Q: What does ωB97M-V//ωB97X-D3(BJ) give for gaseous CoMe(CO)3 (name: tricarbonyl(methyl)cobalt) (remark: a ground state's spin is unsure)?
A: The multiplicity of the most stable spin state is 1.

Q: What does r2SCAN+rVV10 give for Ta/N co-substituted polar orthorhombic Hf0.5Zr0.5O2, Ta at 6.25% of the cation sublattice and N at 3.12% of the anion sublattice (stress-free, one quasi-random Hf15Zr15Ta2O62N2 cell, uniform polarization reversal with oxygen crossing the cation planes, through Pbcm) (remark: not checked against measurements)?
A: The polarisation switching barrier is 148.8 meV per formula unit, the end-point energy difference of the switching path (final minus initial) at fixed dopant arrangement is 6.6 meV per formula unit and the c-axis spontaneous polarization, half the polarization change on switching is 67.2 μC/cm2.